At the r²SCAN+rVV10 level, EuMg2Bi2 in P-3m1, No. 164 shows a 298 K rms displacement ⟨u_c²⟩^(1/2) of europium atoms of 0.109 Å, a √⟨u_⊥c²⟩ of Eu at 298 K of 0.113 Å, a 298 K rms displacement ⟨u_c²⟩^(1/2) of magnesium atoms of 0.118 Å, a √⟨u_⊥c²⟩ of Mg at 298 K of 0.117 Å, a 298 K rms displacement ⟨u_c²⟩^(1/2) of bismuth atoms of 0.104 Å and a √⟨u_⊥c²⟩ of Bi at 298 K of 0.103 Å.
According to r2SCAN, WRh3 in P63/mmc has a 298 K rms displacement ⟨u_c²⟩^(1/2) of tungsten atoms of 0.052 Å, a √⟨u_⊥c²⟩ of W at 298 K of 0.052 Å, a 298 K rms displacement ⟨u_c²⟩^(1/2) of rhodium atoms of 0.055 Å and a √⟨u_⊥c²⟩ of Rh at 298 K of 0.054 Å.
According to r2SCAN, Ca5Al2P6 in Pbam, No. 55 has an rms displacement of P along the a axis at 298 K of 0.083 Å, an rms displacement of P along the b axis at 298 K of 0.084 Å and a 298 K rms displacement ⟨u_c²⟩^(1/2) of phosphorus atoms of 0.086 Å.
At the r2SCAN level, SrB2S4 in P21/c shows an rms displacement of Sr along the a axis at 298 K of 0.108 Å, an rms displacement of Sr along the b axis at 298 K of 0.117 Å, a 298 K rms displacement ⟨u_c²⟩^(1/2) of strontium atoms of 0.126 Å, an rms displacement of B along the a axis at 298 K of 0.094 Å, an rms displacement of B along the b axis at 298 K of 0.086 Å and a 298 K rms displacement ⟨u_c²⟩^(1/2) of boron atoms of 0.088 Å.
At the r2SCAN level, Na2BeSe2 in Ibam shows an rms displacement of Se along the a axis at 298 K of 0.121 Å, an rms displacement of Se along the b axis at 298 K of 0.115 Å and a 298 K rms displacement ⟨u_c²⟩^(1/2) of selenium atoms of 0.103 Å.
According to r2SCAN, InGa2N3 in Cc, No. 9 has an rms displacement of N along the a axis at 298 K of 0.067 Å, an rms displacement of N along the b axis at 298 K of 0.067 Å and a 298 K rms displacement ⟨u_c²⟩^(1/2) of nitrogen atoms of 0.069 Å.
According to r2SCAN, BaNp(PO4)2 in C2/c has an rms displacement of Ba along the a axis at 298 K of 0.086 Å, an rms displacement of Ba along the b axis at 298 K of 0.121 Å, a 298 K rms displacement ⟨u_c²⟩^(1/2) of barium atoms of 0.123 Å, an rms displacement of Np along the a axis at 298 K of 0.076 Å, an rms displacement of Np along the b axis at 298 K of 0.070 Å and a 298 K rms displacement ⟨u_c²⟩^(1/2) of neptunium atoms of 0.077 Å.
According to r²SCAN+rVV10, HfZrSeS5 in Pm, No. 6 has an rms displacement of Se along the a axis at 298 K of 0.101 Å, an rms displacement of Se along the b axis at 298 K of 0.098 Å, a 298 K rms displacement ⟨u_c²⟩^(1/2) of selenium atoms of 0.102 Å, an rms displacement of S along the a axis at 298 K of 0.091 Å, an rms displacement of S along the b axis at 298 K of 0.095 Å and a 298 K rms displacement ⟨u_c²⟩^(1/2) of sulfur atoms of 0.099 Å.
At the r2SCAN level, SrGe2B2O8 in Pnma shows an rms displacement of Sr along the a axis at 298 K of 0.091 Å, an rms displacement of Sr along the b axis at 298 K of 0.080 Å, a 298 K rms displacement ⟨u_c²⟩^(1/2) of strontium atoms of 0.079 Å, an rms displacement of Ge along the a axis at 298 K of 0.068 Å, an rms displacement of Ge along the b axis at 298 K of 0.063 Å and a 298 K rms displacement ⟨u_c²⟩^(1/2) of germanium atoms of 0.059 Å.
According to r2SCAN, CaGe(SO4)3 in R3c, No. 161 has a 298 K rms displacement ⟨u_c²⟩^(1/2) of calcium atoms of 0.099 Å, a √⟨u_⊥c²⟩ of Ca at 298 K of 0.092 Å, a 298 K rms displacement ⟨u_c²⟩^(1/2) of germanium atoms of 0.071 Å, a √⟨u_⊥c²⟩ of Ge at 298 K of 0.070 Å, a 298 K rms displacement ⟨u_c²⟩^(1/2) of sulfur atoms of 0.080 Å and a √⟨u_⊥c²⟩ of S at 298 K of 0.075 Å.
At the r2SCAN level, BaZn2 in C2/c shows an rms displacement of Ba along the a axis at 298 K of 0.145 Å, an rms displacement of Ba along the b axis at 298 K of 0.143 Å, a 298 K rms displacement ⟨u_c²⟩^(1/2) of barium atoms of 0.138 Å, an rms displacement of Zn along the a axis at 298 K of 0.145 Å, an rms displacement of Zn along the b axis at 298 K of 0.147 Å and a 298 K rms displacement ⟨u_c²⟩^(1/2) of zinc atoms of 0.160 Å.
At the r²SCAN+U level, LiMnVF6 in P42nm, No. 102 shows a 298 K rms displacement ⟨u_c²⟩^(1/2) of fluorine atoms of 0.108 Å and a √⟨u_⊥c²⟩ of F at 298 K of 0.119 Å.
According to r2SCAN, K3NpO4(OH)2·2H2O in P21/c has an rms displacement of O along the a axis at 298 K of 0.134 Å, an rms displacement of O along the b axis at 298 K of 0.144 Å, a 298 K rms displacement ⟨u_c²⟩^(1/2) of oxygen atoms of 0.132 Å, an rms displacement of H along the a axis at 298 K of 0.171 Å, an rms displacement of H along the b axis at 298 K of 0.174 Å and a 298 K rms displacement ⟨u_c²⟩^(1/2) of hydrogen atoms of 0.177 Å.
According to r²SCAN+U, Ba2Mn2O5 in Pbam, No. 55 has an rms displacement of Ba along the a axis at 298 K of 0.074 Å, an rms displacement of Ba along the b axis at 298 K of 0.072 Å, a 298 K rms displacement ⟨u_c²⟩^(1/2) of barium atoms of 0.068 Å, an rms displacement of Mn along the a axis at 298 K of 0.061 Å, an rms displacement of Mn along the b axis at 298 K of 0.061 Å and a 298 K rms displacement ⟨u_c²⟩^(1/2) of manganese atoms of 0.058 Å.
According to r2SCAN, BaAlGeF in P4/nmm has a 298 K rms displacement ⟨u_c²⟩^(1/2) of fluorine atoms of 0.117 Å and a √⟨u_⊥c²⟩ of F at 298 K of 0.107 Å.
At the r²SCAN+rVV10 level, BiAlBr6 in P-1 shows an rms displacement of Br along the a axis at 298 K of 0.179 Å, an rms displacement of Br along the b axis at 298 K of 0.184 Å and a 298 K rms displacement ⟨u_c²⟩^(1/2) of bromine atoms of 0.181 Å.
At the r2SCAN level, magnesium pyrovanadate in C2/c, No. 15 shows an rms displacement of Mg along the a axis at 298 K of 0.101 Å, an rms displacement of Mg along the b axis at 298 K of 0.080 Å, a 298 K rms displacement ⟨u_c²⟩^(1/2) of magnesium atoms of 0.083 Å, an rms displacement of V along the a axis at 298 K of 0.091 Å, an rms displacement of V along the b axis at 298 K of 0.090 Å and a 298 K rms displacement ⟨u_c²⟩^(1/2) of vanadium atoms of 0.073 Å.
According to r2SCAN, BaLaAgO3 in P21/m, No. 11 has an rms displacement of La along the a axis at 298 K of 0.101 Å, an rms displacement of La along the b axis at 298 K of 0.085 Å, a 298 K rms displacement ⟨u_c²⟩^(1/2) of lanthanum atoms of 0.092 Å, an rms displacement of O along the a axis at 298 K of 0.124 Å, an rms displacement of O along the b axis at 298 K of 0.111 Å and a 298 K rms displacement ⟨u_c²⟩^(1/2) of oxygen atoms of 0.109 Å.
At the r²SCAN+rVV10 level, SnGe7Te8 in R3m, No. 160 shows a 298 K rms displacement ⟨u_c²⟩^(1/2) of tin atoms of 0.113 Å, a √⟨u_⊥c²⟩ of Sn at 298 K of 0.113 Å, a 298 K rms displacement ⟨u_c²⟩^(1/2) of germanium atoms of 0.119 Å, a √⟨u_⊥c²⟩ of Ge at 298 K of 0.121 Å, a 298 K rms displacement ⟨u_c²⟩^(1/2) of tellurium atoms of 0.113 Å and a √⟨u_⊥c²⟩ of Te at 298 K of 0.102 Å.
At the r2SCAN level, M'-type terbium tantalate shows an rms displacement of O along the a axis at 298 K of 0.074 Å, an rms displacement of O along the b axis at 298 K of 0.076 Å and a 298 K rms displacement ⟨u_c²⟩^(1/2) of oxygen atoms of 0.077 Å.
According to r²SCAN+rVV10, KMgAs in P4/nmm, No. 129 has a 298 K rms displacement ⟨u_c²⟩^(1/2) of potassium atoms of 0.131 Å, a √⟨u_⊥c²⟩ of K at 298 K of 0.141 Å, a 298 K rms displacement ⟨u_c²⟩^(1/2) of magnesium atoms of 0.116 Å, a √⟨u_⊥c²⟩ of Mg at 298 K of 0.098 Å, a 298 K rms displacement ⟨u_c²⟩^(1/2) of arsenic atoms of 0.106 Å and a √⟨u_⊥c²⟩ of As at 298 K of 0.095 Å.
According to r²SCAN+U+rVV10, MnPO3F·2H2O in P-1, No. 2 has an rms displacement of F along the a axis at 298 K of 0.154 Å, an rms displacement of F along the b axis at 298 K of 0.147 Å and a 298 K rms displacement ⟨u_c²⟩^(1/2) of fluorine atoms of 0.108 Å.
According to r²SCAN+rVV10, boron nitride in P-6m2, No. 187 has a 298 K rms displacement ⟨u_c²⟩^(1/2) of boron atoms of 0.117 Å, a √⟨u_⊥c²⟩ of B at 298 K of 0.052 Å, a 298 K rms displacement ⟨u_c²⟩^(1/2) of nitrogen atoms of 0.128 Å and a √⟨u_⊥c²⟩ of N at 298 K of 0.049 Å.
At the r2SCAN level, magnesium selenate in Pnma, No. 62 shows an rms displacement of O along the a axis at 298 K of 0.096 Å, an rms displacement of O along the b axis at 298 K of 0.093 Å and a 298 K rms displacement ⟨u_c²⟩^(1/2) of oxygen atoms of 0.098 Å.